Calculated properties

At the HSE06 level, tetragonal BaAl₂Se₄ in #97 shows a theoretical smallest valence-to-conduction band separation at the same k-point of 4.18 eV, a theoretical E_gap with SO coupling of 4.00 eV and a theoretical SOC-corrected minimum direct gap of 4.15 eV. According to HSE06, monoclinic Sc₂OI₃ in #12 has a theoretical smallest valence-to-conduction band separation at the same k-point of 1.27 eV, a theoretical E_gap with SO coupling of 0.84 eV and a theoretical SOC-corrected minimum direct gap of 1.27 eV.